Within r²SCAN, GaIrMnCr [F-43m, #216] is found to have a bulk elastic modulus of 166 GPa.
Within r²SCAN, Sr2ScZrO6 [P21/c] is found to have a bulk elastic modulus of 139 GPa.
Al5GaFe6 [Cmmm, #65] was studied in r²SCAN, where its bulk elastic modulus equals 140 GPa.
SnAg5Ba6 [Immm, #71] was studied in r²SCAN, where its bulk elastic modulus equals 25 GPa.
Within r2SCAN+rVV10, C16H14CuIN2S3 [P-1, #2] is found to have a bulk elastic modulus of 12 GPa.
Within r²SCAN, In2Sc2Y2O [I4/mmm, #139] is found to have a bulk elastic modulus of 78 GPa.
Within r²SCAN, Ga4Pt2ScCa [Amm2, #38] is found to have a bulk elastic modulus of 107 GPa.
Within r²SCAN, RhNaCs2H6 [P-3m1, #164] is found to have a bulk elastic modulus of 12 GPa.
Nb2MnRh9 [P4/mmm] was studied in r²SCAN, where its bulk elastic modulus equals 250 GPa.
Within r²SCAN, Ga6Fe6Mg [Immm, #71] is found to have a bulk elastic modulus of 117 GPa.
Within r²SCAN, CuRh2Te [I4/mmm, #139] is found to have a bulk elastic modulus of 180 GPa.
Within r²SCAN, InPt2La5 [I4/mcm, #140] is found to have a bulk elastic modulus of 49 GPa.
Within r²SCAN, Hf2VFe5B2 [P4/mbm] is found to have a bulk elastic modulus of 240 GPa.
Within r²SCAN, PdAlSi [F-43m] is found to have a bulk elastic modulus of 141 GPa.
Within r²SCAN, Ga4LaCa [Immm, #71] is found to have a bulk elastic modulus of 63 GPa.
BiNiIn2S6 [P21/m] was studied in r2SCAN+rVV10, where its bulk elastic modulus equals 40 GPa.
vulcanite CuTe [Pmmn, #59] was studied in r2SCAN+rVV10, where its bulk elastic modulus equals 29 GPa.
Within r²SCAN, MnCu6Zn2 [C2/m] is found to have a bulk elastic modulus of 138 GPa.
Within r²SCAN, ZnPtEr [Pnma, #62] is found to have a bulk elastic modulus of 120 GPa.
LaGe [Cmcm, #63] was studied in r²SCAN, where its bulk elastic modulus equals 67 GPa.
Within r²SCAN, Zr4RuCu [Cmmm] is found to have a bulk elastic modulus of 131 GPa.
La2Ag7Al3 [P2/m] was studied in r²SCAN, where its bulk elastic modulus equals 88 GPa.
Within r²SCAN, CrCu2Rb2S4 [P4_2/mcm, #132] is found to have a bulk elastic modulus of 36 GPa.
AlGa2Pt2PdZr3 [Amm2, #38] was studied in r²SCAN, where its bulk elastic modulus equals 162 GPa.